Calculated properties

| Formula | Space group | System | Theory | Remark | Result |
|---|---|---|---|---|---|
| OsAl | Pm-3m | dissolved Rh, rich limits set by the pure elements or spontaneous vacancies, ignoring other compounds | r2SCAN | this method missed its lab check; this route is in doubt | equilibrium activation energy of diffusion by Al vacancies, from its most stable site (Os-rich) 8.63 eV; equilibrium activation energy of diffusion by Al vacancies, from its most stable site (Al-rich) 11.28 eV |
| reduced-density amorphous InGaZnO₄ (ρ = 5.24 g cm⁻³) | - | O atom (bonded to 1 In, 1 Ga and 2 Zn; 3.52 Å from the defect) at an O vacancy with one H 2.3 Å away (charge +1; as H on metal; the missing O was bonded to 1 In, 1 Ga and 1 Zn; the metals nearest to the vacant site are In at 2.1 Å, Zn at 2.4 Å, Ga at 3.3 Å, In at 3.5 Å and Zn at 3.7 Å) | r2SCAN | not checked against measurements; a learned potential made the glass; includes a lasting rearrangement of the glass; without the cell's charged background, about 0.2 eV higher per unit of positive charge; with the core hole its sign may differ | initial-state O 1s binding-energy shift (relative to its element's mean in the defect-free film) -0.04 eV; initial-state O 1s binding-energy shift (relative to the same atom without the defect) 0.14 eV |
| monoclinic ZrO2 | P21/c | Ga on Zr's site next to N on O's site, charge +3, spin 1/2, on the O site with 3 Zr at a mean 2.09 Å, about C1 symmetry | r2SCAN on HSE06 geometries | - | net spin on all the Ga atoms 0.01 electrons; net spin on all the N atoms 0.52 electrons; net spin on all the O atoms 0.42 electrons; net spin on all the Zr atoms 0.04 electrons |
| fluorinated (1̄11) surface of monoclinic HfO₂ with 18.3 F atoms per nm² | - | reaction Hf(Me2amd)* + F* + H(Me2amd)(g) → Hf(Me2amd)2* + HF(g) (Me2amd = N,N'-dimethylacetamidinate) at a top Hf atom (originally bonded to 6 F; already out on the surface, 6.3 Å from its lattice site), on a reconstructed surface, cell area 1.31 nm² | ωB97M-V//r2SCAN+rVV10 | not checked against measurements; includes a rearrangement of the surface; the surface has many rebuilt forms, and lower ones may exist; the surface is metastable, as it has a lower form | reaction energy of the ligand's uptake -0.89 eV |
| gaseous ZnMe2(OMe2) | - | name: (dimethyl ether)dimethylzinc | binary-encounter-Bethe (BEB) theory on G0W0 levels//ωB97X-D3(BJ) | not checked against measurements | electron energy at the peak of the ionization cross section 80 eV |
| β-Si₃N₄(0001) surface with 6.0 OH and 6.0 NH groups per nm² | - | C atom (bonded to 3 H and C; C-C 1.54 Å) of intact adsorbed AlEt3, adsorbed at a surface density of 0.67 × 10¹⁴ per cm² | HSE06 ΔSCF on r2SCAN+rVV10 geometries | its lab check passed, but had no case like this; the surface is metastable, as it has a lower form | core-level C 1s binding energy (from the vacuum level of the adsorbate-free surface, calibrated to one measured line) 289.18 eV |
| B-for-Si substitution at the (103)[010] symmetric tilt grain boundary in WSi₂ with the C11b structure | - | solute coverage of one atom per 1.00 nm² | r2SCAN | not checked against measurements | segregation energy from a substitutional site in bulk WSi2 (negative if bound) (most stable site) -0.25 eV |
| Ru(chd)(CO)3 adsorbed on Ru(10-15) precovered with 1.2 chd per nm² | - | 1.69 nm² cell, chd: 1,3-cyclohexadiene | r2SCAN+rVV10//rev-vdW-DF2 | the same calculation in rev-vdW-DF2 missed its lab check on clean surfaces; an adsorbed state may be short-lived; it may split as it lands | change in adsorption energy from the clean surface (positive if weaker) 0.58 eV |
| bare (010)-oriented β-Ga₂O₃ surface | - | surface Ga atom (bonded to H and 3 O; level with the adsorbate-free surface's top heavy atom) beside reacted trisilylamine (split into H8NSi3 (on Ga and O) and H (on Ga)), adsorbed at a surface density of 0.73 × 10¹⁴ per cm² | HSE06 ΔSCF on r2SCAN+rVV10 geometries | its lab check passed, but had no case like this; the surface is metastable, as it has a lower form; other products may be lower | core-level Ga 2p3/2 binding-energy shift (relative to the substrate's own line) 0.09 eV |
| indium zinc oxide (amorphous, 1 In per 5 Zn) | - | Zn atom (bonded to 4 O; 3.76 Å from the defect) at an O vacancy holding one H (charge +1; as H on metal; the missing O was bonded to 2 In and 2 Zn; nearest metals Zn at 1.9 Å, In at 2.2 Å, In at 2.4 Å, Zn at 2.7 Å and Zn at 3.6 Å) | LAK on r2SCAN geometries | such values missed their lab check; a learned potential made the glass | quadrupole coupling C_Q of ⁶⁷Zn 14.3 MHz |
| O vacancy close to the SiO₂/GaN interface for the two polar orientations of GaN | - | 1.1 Å into the amorphous SiO2 from interface 2, the N face, (000-1), of GaN against SiO2, total charge 0, reaction: Si-Si + H2O → Si-OH + H-Si | RPBE + transition-state theory with a kT/h prefactor | one path at one site in one model; an end point may not be fully relaxed; not checked against measurements | log10 of the zero-point-corrected forward rate per second (at 125 °C) -11.8; log10 of the zero-point-corrected forward rate per second (at 400 °C) -1.5 |
| 4H-silicon carbide | P6₃mc, No. 186 | Mg_Si–Mg_Si pair, one Si(h) and one Si(k) site, total magnetic moment 2 μB in charge state 0 and 3 μB in charge state -1, metastable configuration for charge 0 | HISS | may be a broken-symmetry spin state; the spin is unsure; such values missed their lab check | emission width at 0 K (electron capture at charge 0) 0.40 eV |
| amorphous In-Ga-Zn oxide (In:Ga:Zn = 2:3:1) | - | Ga atom (bonded to 5 O; 2.31 Å from the defect) at interstitial H (charge +1; as a hydroxyl; nearest metals Ga at 2.3 Å, Ga at 2.6 Å, In at 2.6 Å, In at 3.0 Å and Ga at 3.0 Å) | HSE06 on r2SCAN geometries | such values missed their lab check; a learned potential made the glass | quadrupole coupling C_Q of ⁷¹Ga 11.9 MHz |
| gaseous Sc(SiBrF2)Br2 | - | - | ωB97X-D3(BJ) | a species has a lower isomer | dipole moment 0.89 D |
| (111) surface of germanium with every outermost atom terminated by a single hydrogen atom | - | etch step F2(g) → F (on a further Ge) + F (on the site's neighbour Ge and the site's own Ge), with the surface's Ge-Ge (the named bond) parted (the first reaction of F2 near the Ge-Ge back bond of (*Ge)2GeF2; once the site has reacted with 1 HF), 1.25 nm² supercell | r2SCAN+rVV10 | - | zero-point correction to the adsorption energy before reaction 0.01 eV; zero-point correction to the reaction energy (from the separated reactants to the product) 0.05 eV |
| anatase TiO2 (I41/amd) with Ce on 3.12% of the Ti sites (9.1×10²⁰ cm⁻³) | - | periodic array of neutral dopants, at the undoped r2SCAN lattice, no spin-orbit coupling | TASK on r2SCAN geometries | not checked against measurements | shift of the valence band edge on doping (aligned at the host's cores) -0.011 eV; spectral weight kept by the valence band edge 96 %; share of the valence band edge on Ce 1.7 %; shift of the conduction band edge on doping (aligned at the host's cores) 0.041 eV; spectral weight kept by the conduction band edge 93 %; share of the conduction band edge on Ce 0.2 % |
| homogeneous gas-phase protolytic reaction between GaFI₂ and HI producing GaI₃ and HF | - | - | transition-state theory with Eckart tunneling on PW6B95-D3(BJ)//ωB97X-D3(BJ) | the same calculation in ωB97M-V missed its lab check on rates; overstated, as the saddle lies below the reactants | log10 of the rate constant in cm³ molecule⁻¹ s⁻¹ (100 °C, high-pressure limit) -12.5; log10 of the rate constant in cm³ molecule⁻¹ s⁻¹ (200 °C, high-pressure limit) -12.7; log10 of the rate constant in cm³ molecule⁻¹ s⁻¹ (300 °C, high-pressure limit) -12.9; log10 of the rate constant in cm³ molecule⁻¹ s⁻¹ (400 °C, high-pressure limit) -12.9 |
| layer of (100)-oriented o-Hf₀.₅Zr₀.₅O₂ with an amorphous SiO₂ underlayer | - | Hf atom (bonded to 5 O at 1.97 to 2.09 Å; 3.8 Å from the defect's centre; 1.5 Å into the orthorhombic Hf0.5Zr0.5O2 from the interface) at an O vacancy with added N (charge +5; 1.0 Å into the amorphous SiO2 from the interface) in a stack | HSE06 ΔSCF | atoms' shifts narrowly missed their lab check; one small model of the interface; the alloy is an ordered stand-in; includes a wider rearrangement of the stack; atoms move off their sites; the passivant doesn't stay bonded at the defect; the frozen core made Hf's shifts 21% too large in test molecules | core-level Hf 4f binding-energy shift (relative to the same atom without the defect) 1.17 eV |
| ditantalum nitride (Ta₂N) | P3̄1m, No. 162 | Ga in solid solution, chemical-potential range limited by precipitation of the pure elements or by vacancies forming spontaneously, without other compounds as competing phases | PBEsol on r2SCAN geometries | the same calculation in r2SCAN missed its lab check | equilibrium activation energy of diffusion by Ta vacancies, from its most stable site (Ta-rich) 6.05 eV; equilibrium activation energy of diffusion by Ta vacancies, from its most stable site (N-rich) 4.46 eV |
| amorphous Nb2O5 | - | reaction Nb-O + HF → Nb-F + H-O of one molecule with one Nb-O bond, at one 1.9 Å bond picked as typical, with the attacked Nb bonded to 6 O, and the leaving O to 3 Nb at angles of 106° and 131° to the bond | r2SCAN+rVV10 | barely checked against measurements; a learned potential made the glass; other bonds change too; probably about 0.2 eV too low, to judge by coupled cluster on molecules; the search is unsure in glasses with a metal; includes the molecule's move from another atom, where it may react more easily; the attacked bond doesn't fully break | activation barrier (from the molecule's lowest state beside the bond) 0.61 eV |
| single Cr atom adsorbed on suspended single-layer black phosphorus | - | - | HSE06 | - | most stable charge with Fermi level in mid gap 1 e; highest stable charge 1 e; lowest stable charge 0.00 e |
| bilayer of SnSSe (Se-Sn-S from the bottom) on GaSe sliding from AbbA BcA to AbbA CaB stacking | - | bottom-up stacking notation, uppercase anions, strained into a commensurate 1×1 cell | LDA | not checked against measurements; the LDA lacks long-range dispersion | interlayer binding energy (in AbbA BcA stacking) 10.29 meV/Å² |
| indium gallium oxide (amorphous, 1 In per 5 Ga) | - | O atom (bonded to 3 In and 1 Ga; 2.83 Å from the defect) at an O vacancy holding one H (charge +1; as H on metal; the missing O was bonded to 1 In and 2 Ga; nearest metals Ga at 2.0 Å, In at 2.1 Å, Ga at 3.0 Å, Ga at 3.1 Å and Ga at 3.6 Å) | LAK on r2SCAN geometries | such values missed their lab check; a learned potential made the glass | quadrupole coupling C_Q of ¹⁷O -2.67 MHz |
| clean monoclinic HfO₂(001) slab | - | Cl atom (bonded to Si, and to Hf of the surface) of intact adsorbed Si2Cl6, adsorbed at a surface density of 0.95 × 10¹⁴ per cm² | r2SCAN ΔSCF on r2SCAN+rVV10 geometries | not checked against measurements; the surface is metastable, as it has a lower form; at best metastable, as a reacted form is lower | core-level Cl 2p3/2 binding-energy shift (relative to Cl bonded to Si in gaseous Si2Cl6) -1.23 eV; initial-state part of the Cl 2p3/2 shift (relative to Cl bonded to Si in gaseous Si2Cl6) 0.23 eV; final-state (screening) part of the Cl 2p3/2 shift (relative to Cl bonded to Si in gaseous Si2Cl6) -1.46 eV |